Computed values

[HSE12] Au5AgSb (P4/mmm), arsenic incorporated on the antimony sublattice (As_Sb), 1 out of 4: density of states within about 0.4 eV of the Fermi level = 0.297 states/eV per atom
[HISS] RbVP2S7 (C2), bromine incorporated on the sulfur sublattice (Br_S) (site 2 of 4), 1 out of 28 (remark: doubtful): calculated widest gap near the Fermi level = 1.874 eV, calculated gap between filled and empty levels = 1.874 eV
[r²SCAN] indium vanadate-V, aluminum incorporated on the indium sublattice (Al_In), 1 out of 4: substitution energy = -2.83 eV
[r²SCAN] Ti2Si3 (Fmmm), vanadium incorporated on the titanium sublattice (11-fold site), 1 out of 12: lattice constant a = 6.881 Å, lattice constant b = 7.006 Å, lattice constant c = 12.06 Å, mean distance from the doped site to its 11 nearest neighbours = 2.753 Å, change in volume per atom = -0.701 %